Task: estimate the r2SCAN meta-GGA result for hexagonal Sc$_5$Sn$_3$ (No. 193).
Answer: density 5.15 g/cm³, energy above competing phases -82 meV/atom, cohesive energy 4.49 eV/atom and states at Fermi level 0.62 per eV per atom

Task: estimate the r2SCAN meta-GGA result for orthorhombic Sc$_7$In$_3$N$_2$ (No. 65).
Answer: density 5.11 g/cm³, energy above competing phases 34 meV/atom, cohesive energy 4.86 eV/atom and states at Fermi level 0.47 per eV per atom

Task: estimate the r2SCAN meta-GGA result for orthorhombic CdSiAsP (No. 24).
Answer: density 4.54 g/cm³, energy above competing phases 6 meV/atom and cohesive energy 3.24 eV/atom

Task: estimate the r2SCAN+rVV10 result for Sr4SnN4 (P-1).
Answer: density 5.07 g/cm³, energy above competing phases 23 meV/atom and cohesive energy 4.14 eV/atom

Task: estimate the r2SCAN+U result for trigonal Ni$_4$Ta$_2$O$_9$ (No. 165).
Answer: density 7.73 g/cm³ and energy above competing phases 17 meV/atom

Q: What does r2SCAN+rVV10 give for orthorhombic Cd$_3$BeS$_4$ (No. 31)?
A: The density is 4.52 g/cm³, the energy above competing phases is 19 meV/atom and the cohesive energy is 3.39 eV/atom.

Q: What does r2SCAN meta-GGA give for monoclinic Zr$_8$C$_2$N$_3$ (No. 12)?
A: The density is 6.64 g/cm³, the energy above competing phases is 97 meV/atom, the cohesive energy is 6.99 eV/atom and the states at Fermi level is 0.48 per eV per atom.

Q: What does r2SCAN+U give for Mn3Al2O8 (C2/m)?
A: The density is 4.33 g/cm³ and the energy above competing phases is 121 meV/atom.

Q: What does r2SCAN+rVV10 give for BeCdSn2As4 (I-4)?
A: The density is 5.51 g/cm³, the energy above competing phases is 22 meV/atom and the cohesive energy is 3.25 eV/atom.

Task: estimate the r2SCAN meta-GGA result for orthorhombic ScMoGe (No. 62).
Answer: density 6.77 g/cm³, energy above competing phases -5 meV/atom, cohesive energy 5.12 eV/atom and states at Fermi level 0.45 per eV per atom

Task: estimate the r2SCAN meta-GGA result for monoclinic GeNb$_2$O$_6$ (No. 15).
Answer: density 5.16 g/cm³, energy above competing phases 22 meV/atom and cohesive energy 6.26 eV/atom

Task: estimate the r2SCAN meta-GGA result for orthorhombic YMg$_4$Pd (No. 63).
Answer: density 3.58 g/cm³, energy above competing phases 32 meV/atom, cohesive energy 2.85 eV/atom and states at Fermi level 0.56 per eV per atom